Fe1 In2 Te4 (Cm) was studied in r²SCAN+rVV10, where its magnetization allowing for noncollinear spins equals 0.01 T and its energy gain of the most stable spin configuration, collinear or otherwise, over ferromagnetic alignment equals 134 meV per magnetic atom.

Within DFT (r2SCAN), Ca2 Fe6 O11 (R-3m) is found to have a magnetization allowing for noncollinear spins of 0.00 T and a resultant moment per magnetic site with spin orientations relaxed of 0.00 μ_B.

MnHfN2 (P3m1) was studied in DFT (r2SCAN), where its magnetization allowing for noncollinear spins equals 0.00 T and its resultant moment per magnetic site with spin orientations relaxed equals 0.00 μ_B.

Ge4 Li8 Mn3 O15 (Cm) was studied in r²SCAN+U, where its magnetization allowing for noncollinear spins equals 0.00 T and its resultant moment per magnetic site with spin orientations relaxed equals 0.00 μ_B.